First-principles data

crystal; case; theory; remark; result
H-decorated As vacancy near the interface of In0.5Ga0.5As grown pseudomorphically on InP(001); in the In0.5Ga0.5As, 0.8 Å away from interface 1; TASK; "one site in one model; a metastable level in HSE06; its depth differs with its charge; the same calculation in HSE06 missed its lab check"; thermodynamic charge transition level ε(+2/+1) referenced to the In0.5Ga0.5As valence band maximum 0.28 eV
amorphous Ga-Zn oxide (Ga:Zn = 2:1); "O atom (bonded to 1 Ga and 2 Zn; 3.45 Å from the defect) at an O vacancy (charge +2; the missing O was bonded to 2 Ga and 1 Zn; nearest metals Zn at 2.6 Å, Zn at 3.0 Å, Ga at 3.1 Å, Ga at 3.2 Å and Ga at 3.6 Å)"; DFT-r2SCAN; "not checked against measurements; a learned potential made the glass; without the cell's charged background, about 0.2 eV higher per unit of positive charge; with the core hole its sign may differ"; "O 1s binding energy shift in the initial-state approximation, relative to the O mean in the pristine film -0.74 eV; initial-state oxygen 1s core-electron binding energy minus that of the same atom without the defect -0.03 eV"